crystal  system  functional  remark  segregation energy from the film's middle (negative if favorable) [eV per La]
free-standing (101) slab of tetragonal (P42/nmc) HfO<sub>2</sub> with 6 cation layers  indexed on a 3.6 × 3.6 × 5.2 Å cell, bare, doped with 1 La for Hf and 1 F for O per 45 Å² cell, dopants in the outermost cation layer  one-shot HSE06 on r²SCAN+rVV10 orbitals and geometries  the same calculation in r2SCAN+rVV10 missed its lab check; the doped film is only metastable; the doped film is only metastable with the dopants in the middle  -2.186